5-atom magnesium cluster on the (0001) surface of ruthenium, most stable of the structures adsorbed flat | r2SCAN+rVV10 (remark: the program warned about an electronic state) | closest Mg···Mg contact within the cluster 3.05 angstrom | minimum distance to surface Ru atoms 2.56 angstrom | sum of the Bader charges of the cluster atoms 5.58 e | cluster-projected net spin moment, Hirshfeld scheme 0.0 μ_B | cluster–substrate binding energy excluding the relaxation of the detached cluster (positive = bound) 11.56 eV
a 6-atom Mg cluster on monolayer MoSe2, lowest flat-lying form | r2SCAN+rVV10 | closest Mg···Mg contact within the cluster 3.07 angstrom | minimum distance to surface Se atoms 2.83 angstrom | sum of the Bader charges of the cluster atoms 3.62 e | cluster-projected net spin moment, Hirshfeld scheme 0.0 μ_B | cluster–substrate binding energy excluding the relaxation of the detached cluster (positive = bound) 3.34 eV